When CdInTeSe (P4/mmm, no. 123) (uniaxially strained by +1.5% along [110]) is calculated with PBE, the density of states within about 0.2 eV of the Fermi energy is 0.224 states/eV per atom and the average Fermi velocity is 11.38 10⁵ m/s.

When lanthanum manganese tin oxide (La2MnSnO6) (Fm-3m, no. 225) (10 GPa) is calculated with r²SCAN (remark: doubtful), the density of states within about 0.2 eV of the Fermi energy is 0.264 states/eV per atom and the electron spin polarization in an energy window around EF is 41.81 %.

When vanadium oxide (V2O3) (R-3m, no. 166) (-0.8% (0001) biaxial strain) is calculated with PBE, the density of states within about 0.2 eV of the Fermi energy is 0.428 states/eV per atom.

When potassium iron cobalt selenide (K2FeCoSe4) (C2, no. 5) (+2.4% (001) biaxial strain) is calculated with PBE, the density of states within about 0.2 eV of the Fermi energy is 0.488 states/eV per atom, the electron spin polarization in an energy window around EF is 84.76 %, the largest local spin magnetic moment μ_spin is 2.771 μ_B, the E_strained − E_unstrained is 2.522 meV per atom and the mean in-plane stress σ∥ (positive = tensile) is 0.636 GPa.

We ran WC on vanadium lead germanide (V2PbGe) (Pmmm, no. 47) and found that its density of states within about 0.2 eV of the Fermi energy is 0.898 states/eV per atom and its average Fermi velocity is 3.378 10⁵ m/s.

When SiSn (Pmma, no. 51) (+1.5% (001) biaxial strain) is calculated with rVV10 (remark: doubtful), the density of states within about 0.2 eV of the Fermi energy is 0.065 states/eV per atom.

We ran PBE on T-La2CuO4 (I4/mmm) and found that its density of states within about 0.2 eV of the Fermi energy is 0.181 states/eV per atom.

We ran RPBE on Ag2In (R-3m) and found that its density of states within about 0.2 eV of the Fermi energy is 0.302 states/eV per atom, its average Fermi velocity is 11.86 10⁵ m/s, its orientationally averaged unscreened plasma frequency is 8.748 eV, its basal-plane Drude plasma energy ħω_p is 8.976 eV, its intraband plasma frequency ωp (E ∥ c) is 8.273 eV and its orientation-averaged ρλ product is 8.650 10⁻¹⁶ Ω m².